DFT results

When YUO$_{4}$ (#141) is calculated with GGA-PBEsol (remark: doubtful), the electronic density of states near the Fermi level (within about 0.4 eV) is 0.788 states/eV per atom and the spin polarisation in the vicinity of the Fermi level is 80.55 %.
When Sn$_{4}$PbCdSe$_{6}$ (#12) is calculated with MACE-MPA-0 (machine-learned potential), the softest optical mode frequency at q = 0 (negative if unstable) is 35.61 1/cm.
We ran r²SCAN on ZrPt$_{2}$Ni (#139) (remark: without LO-TO splitting) and found that its top zone-centre optical mode is 199 1/cm.
We ran SevenNet-l3i5 (machine-learned potential) on WGa$_{12}$ (#204) and found that its bulk modulus K is 55 GPa.